Simulation summary

Ni4As3P2 (space group No. 187), (0001) surface plane by r²SCAN (remark: on (0001), with the saddle 0.08 eV below the gas) -> H2S dissociation barrier starting from the gas-phase molecule at the r2SCAN level 0.00 eV
NiYP2 (space group No. 119), (103) surface plane by r²SCAN (remark: on the Ni side of (103), with the saddle 0.55 eV below the gas) -> H2S dissociation barrier starting from the gas-phase molecule at the r2SCAN level 0.00 eV
PbPd6Mn (space group No. 166), (0001) surface plane by r²SCAN (remark: on (0001), with the saddle 0.29 eV below the gas) -> H2S dissociation barrier starting from the gas-phase molecule at the r2SCAN level 0.00 eV
BaMg9Pt2 (space group I41/amd), (101) surface by r²SCAN (remark: on the Mg side of (101), with the saddle 0.33 eV below the gas) -> H2S dissociation barrier starting from the gas-phase molecule at the r2SCAN level 0.00 eV